Calculated properties

When orthorhombic Hg2Mg2S3Se (Pmm2) (cell parameters taken from Cd2Mg2S3Se) is calculated with r2SCAN (remark: without LO-TO splitting), the highest phonon wavenumber at q = 0 (without LO–TO splitting) is 367 cm⁻¹.